Within GGA-PBE, a w-BN(10-10) slab in #186 (film thickness 11.0 Å) is found to have an electron affinity of 2.6 eV. Experiment gives BN (cubic, F-43m) an electron affinity of -0.3 eV.